Computed values

Q: What does GGA-PBEsol give for FeCoAl2 in #123?
A: The rigidity modulus is 114 GPa and the E is 287 GPa.